{"formula": "orthorhombic MgGeN2", "case": "(100) surface, 8.2 Å film", "xc": "DFT-LDA", "specific surface energy [J/m²]": 1.92}
{"formula": "Fe-Co-Pt-Ni compound Fe3CoPtNi", "sg": "Amm2", "case": "(010) surface, 5.6 Å film", "xc": "EAM (force field)", "specific surface energy [J/m²]": 2.15}
{"formula": "LaO (lanthanum oxide)", "sg": "Fm-3m", "case": "(110) surface, 7.2 Å film", "xc": "DFT (PBE)", "remark": "doubtful: it includes the strain energy of another functional's geometry", "specific surface energy [J/m²]": 1.24}
{"formula": "Mg4ZnO5", "sg": "C2/m", "case": "(100) surface, 12.9 Å film", "xc": "DFT (r2SCAN)", "specific surface energy [J/m²]": 3.34}
{"formula": "face-centered cubic Ag", "case": "(311) surface, 12.5 Å film", "xc": "DFT-LDA", "remark": "doubtful: it includes the strain energy of another functional's geometry", "specific surface energy [J/m²]": 1.30, "expt.": "Ag (Fm-3m): mean surface energy = 1.14 J/m² (crystal-vapour)"}
{"formula": "Tl2WCl6 (thallium tungsten chloride)", "sg": "Fm-3m", "case": "(110) surface, 14.2 Å film", "xc": "PET-OMat-S (machine-learned potential)", "specific surface energy [J/m²]": 0.05}
{"formula": "NiAs-type ZrTe", "case": "(11-20) surface, 3.7 Å film", "xc": "MACE-MPA-0 (machine-learned potential)", "specific surface energy [J/m²]": 0.64}
{"formula": "hexagonal close-packed Pd", "case": "(0001) surface, 13.7 Å film", "xc": "DFT (r2SCAN)", "remark": "doubtful: it includes the strain energy of another functional's geometry", "specific surface energy [J/m²]": 1.39, "expt.": "Pd (fcc, Fm-3m): mean surface energy = 2.1 J/m²"}
{"formula": "Cu-Al compound Cu3Al2", "sg": "C2/m", "case": "(001) surface, 8.5 Å film", "xc": "EAM (force field)", "specific surface energy [J/m²]": 1.56}
{"formula": "HfZrO4 (hafnium zirconium oxide)", "sg": "P21/m", "case": "(010) surface, 3.6 Å film", "xc": "DFT-LDA", "remark": "doubtful: it includes the strain energy of another functional's geometry", "specific surface energy [J/m²]": 1.41}
{"formula": "Ta-W compound TaW", "sg": "Cmme", "case": "(110) surface, 6.6 Å film", "xc": "DFT (PBEsol)", "specific surface energy [J/m²]": 3.55}
{"formula": "Cr2PAs", "sg": "Pmn21", "case": "(100) surface, 6.2 Å film", "xc": "DFT (PBEsol)", "remark": "doubtful", "specific surface energy [J/m²]": 2.15}
{"formula": "L12 ZrIr3", "sg": "Pm-3m", "case": "(111) surface, 4.6 Å film", "xc": "PET-OMat-S (machine-learned potential)", "specific surface energy [J/m²]": 2.15}
{"formula": "Al2PAs", "sg": "Pmn21", "case": "(110) surface, 6.8 Å film", "xc": "PW91", "remark": "doubtful: it includes the strain energy of another functional's geometry", "specific surface energy [J/m²]": 0.69}
{"formula": "AlInPSb", "sg": "R3m", "case": "(11-20) surface, 4.2 Å film", "xc": "RPBE", "remark": "doubtful: it includes the strain energy of another functional's geometry", "specific surface energy [J/m²]": 0.21}
{"formula": "β-NaFeO2-type MgSiN2", "case": "(100) surface, 10.6 Å film", "xc": "DFT (PBE)", "specific surface energy [J/m²]": 1.84}
{"formula": "Zr2CoP (zirconium cobalt phosphide)", "sg": "P21/m", "case": "(010) surface, 7.3 Å film", "xc": "DFT (PBEsol)", "remark": "doubtful: it includes the strain energy of another functional's geometry", "specific surface energy [J/m²]": 2.17}
{"formula": "NbO2 (niobium oxide)", "sg": "C2/m", "case": "(100) surface, 18.4 Å film", "xc": "DFT (PBEsol)", "specific surface energy [J/m²]": 1.41}
{"formula": "LuF3 (lutetium fluoride)", "sg": "P-3c1", "case": "(0001) surface, 6.8 Å film", "xc": "optB88-vdW", "remark": "doubtful: it includes the strain energy of another functional's geometry", "specific surface energy [J/m²]": 0.75}
{"formula": "B1 LiH", "case": "(110) surface, 12.6 Å film", "xc": "MACE-MPA-0 (machine-learned potential)", "specific surface energy [J/m²]": 0.92}
{"formula": "CsMn2P2 (cesium manganese phosphide)", "sg": "I4/mmm", "case": "(101) surface, 11.1 Å film", "xc": "DFT (PBE)", "specific surface energy [J/m²]": 0.76}
{"formula": "HfSnS4 (hafnium tin sulfide)", "sg": "Pc", "case": "(010) surface, 12.6 Å film", "xc": "DFT (PBEsol)", "specific surface energy [J/m²]": 0.53}
{"formula": "Pt2SeTe3", "sg": "Cm", "case": "(010) surface, 4.0 Å film", "xc": "DFT (r2SCAN)", "remark": "doubtful: it includes the strain energy of another functional's geometry", "specific surface energy [J/m²]": 0.57}
{"formula": "TaNbC2 (tantalum niobium carbide)", "sg": "R-3m", "case": "(11-20) surface, 6.3 Å film", "xc": "DFT (PBEsol)", "specific surface energy [J/m²]": 3.54}
{"formula": "AuFeTe2 (gold iron telluride)", "sg": "P-3m1", "case": "(10-10) surface, 7.2 Å film", "xc": "DFT (PBEsol)", "remark": "doubtful", "specific surface energy [J/m²]": 0.59}
{"formula": "Hf3CN2", "sg": "Immm", "case": "(010) surface, 6.9 Å film", "xc": "revPBE", "remark": "doubtful: it includes the strain energy of another functional's geometry", "specific surface energy [J/m²]": 1.39}
{"formula": "K2PtH4 (potassium platinum hydride)", "sg": "I4/mmm", "case": "(100) surface, 8.5 Å film", "xc": "PET-OMat-S (machine-learned potential)", "specific surface energy [J/m²]": 0.22}
{"formula": "NaBiF4 (sodium bismuth fluoride)", "sg": "R-3m", "case": "(11-20) surface, 4.0 Å film", "xc": "DFT (PBE)", "remark": "doubtful: it includes the strain energy of another functional's geometry", "specific surface energy [J/m²]": 0.23}
{"formula": "Fe-Ni compound FeNi2", "sg": "I4/mmm", "case": "(110) surface, 8.9 Å film", "xc": "SevenNet-l3i5 (machine-learned potential)", "specific surface energy [J/m²]": 2.01}
{"formula": "Ir-Co-Al compound IrCoAl2", "sg": "Fm-3m", "case": "(110) surface, 4.1 Å film", "xc": "RPBE", "remark": "doubtful: it includes the strain energy of another functional's geometry", "specific surface energy [J/m²]": 1.94}
{"formula": "BeZn2S2Se", "sg": "Imm2", "case": "(010) surface, 22.2 Å film", "xc": "DFT (PBEsol)", "specific surface energy [J/m²]": 0.56}
{"formula": "NaCl-type BiSc", "case": "(110) surface, 12.6 Å film", "xc": "DFT (PBEsol)", "specific surface energy [J/m²]": 1.03}